DFT results

compound  symmetry  case  functional  theoretical band gap [eV]
TaMo  C2/m, no. 12  (100)-oriented surface, t_film = 15.9 Å  HISS  0.00
V2Cr2Al5  Immm, no. 71  -  PBEsol+DMFT  0.00
KLi2Sb  -  slab cut parallel to the (010) plane, approximately 14 Å thick, indexed in the ordered unit cell, with In on the outermost Li sites  LDA  0.53
MgBeSi2As4  I-4, no. 82  -  LDA  1.16